Simulation summary

FeMnO8Ti4 (F-43m, No. 216), biaxial ε_∥ = +2%, (001) plane
functional: PBE
density of states within about 0.4 eV of the Fermi level: 0.602 states/eV per atom
spin polarisation near the Fermi level: -52.40 %
largest spin moment on one atom: 4.017 μB

Mo3S8Ta (P-6m2, No. 187), +4.5% [0001] uniaxial strain
functional: r²SCAN+D3(BJ)
density of states within about 0.4 eV of the Fermi level: 0.165 states/eV per atom
energy relative to the unstrained cell: 4.790 meV/atom
uniaxial stress, positive in tension: 1.614 GPa

Cu2SSe (P3m1), +1.5% uniaxial strain along [0001]
functional: PBE
density of states within about 0.4 eV of the Fermi level: 0.351 states/eV per atom
energy relative to the unstrained cell: 1.458 meV/atom
uniaxial stress, positive in tension: 1.775 GPa

L10 CoPt (P4/mmm), no spin
functional: PBE
density of states within about 0.4 eV of the Fermi level: 2.204 states/eV per atom
energy relative to the ferromagnetic start: 324.8 meV per Co atom

Fe3Pt4Ni5 (Pmmm), -1.2% uniaxial strain along [001]
functional: r2SCAN
density of states within about 0.4 eV of the Fermi level: 0.625 states/eV per atom
spin polarisation near the Fermi level: -52.46 %
largest spin moment on one atom: 3.355 μB

TaSiC2 (P3m1), P3m1 order with 38% unlike pairs
functional: PBE
density of states within about 0.4 eV of the Fermi level: 0.311 states/eV per atom

SSb4Se (P-3m1, No. 164)
functional: LDA
remark: doubtful
density of states within about 0.4 eV of the Fermi level: 0.449 states/eV per atom

BiSc6InN8 (C2/m)
functional: WC
density of states within about 0.4 eV of the Fermi level: 0.092 states/eV per atom

TiMoS3Se (P3m1)
functional: GFN1-xTB (tight binding)
remark: doubtful: it relaxed to a cell whose proportions differ from the given one's by over 8%
density of states within about 0.4 eV of the Fermi level: 0.493 states/eV per atom

Nb3Se8Ta (P2/m, No. 10), +1.5% (100) biaxial strain, out-of-plane dimension fixed
functional: r2SCAN
density of states within about 0.4 eV of the Fermi level: 0.625 states/eV per atom
energy relative to the unstrained cell: 5.761 meV/atom
mean in-plane stress, positive in tension: 2.651 GPa

SSeTa (P-6m2, No. 187)
functional: PBE
remark: doubtful
density of states within about 0.4 eV of the Fermi level: 0.645 states/eV per atom

Ge6PbSi5 (P3m1, No. 156), +2% uniaxial deformation along [0001], cell otherwise fixed
functional: AM05
density of states within about 0.4 eV of the Fermi level: 0.132 states/eV per atom
energy relative to the unstrained cell: 2.932 meV/atom
uniaxial stress, positive in tension: 2.083 GPa

CrZr4NbN6 (P-3m1)
functional: LDA
density of states within about 0.4 eV of the Fermi level: 0.342 states/eV per atom
spin polarisation near the Fermi level: -5.11 %
largest spin moment on one atom: 1.850 μB

Mo3N8W5 (C2/m, No. 12), +1.2% [001] uniaxial strain
functional: TPSS
density of states within about 0.4 eV of the Fermi level: 0.443 states/eV per atom
energy relative to the unstrained cell: 3.093 meV/atom
uniaxial stress, positive in tension: 8.628 GPa

Sn2GeSiS8 (Cmm2)
functional: LDA
density of states within about 0.4 eV of the Fermi level: 0.212 states/eV per atom

IrNiRu2Si8 (R3m, No. 160)
functional: vdW-DF-cx
density of states within about 0.4 eV of the Fermi level: 0.393 states/eV per atom